Q: What does transition-state theory on ωB97M-V//r²SCAN+rVV10 give for the reaction Mo(cht)(CO)3 → Mo(cht)(CO)2* + CO (Mo(cht)(CO)3 = tricarbonyl(cycloheptatriene)molybdenum) on amorphous HfO₂ with 6.7 OH/nm² (1.19 nm² surface unit cell, gas-phase pressure of 10 Pa) (remark: not checked against measurements; one patch of a glass that a learned potential made)?
A: The Arrhenius activation energy of the gaseous product's desorption step, 250 °C is 0.16 eV and the lg(k_des/s⁻¹) for gaseous product desorption, T = 250 °C is 12.3.